crystal	symmetry	case	method	result
GeSi2O6	C222	-1% biaxial strain in the (001) plane	rigid-ion Morse (force field)	strain energy 1.229 meV per atom; avg. in-plane stress (+ = tension) -1.328 GPa
cubic perovskite KTaO3	-	-1.5% uniaxial strain along [111]	r²SCAN	strain energy 2.484 meV per atom; uniaxial tensile stress (negative in compression) -4.178 GPa